## Ba2YCu5S6 [#12]
DFT (r2SCAN) results
electron effective mass along [010]: 0.36 m_e
electron effective mass along a direction 2° from [100]: 0.82 m_e
electron effective mass in a direction tilted 2 degrees from the perpendicular to the ab plane: 18 m_e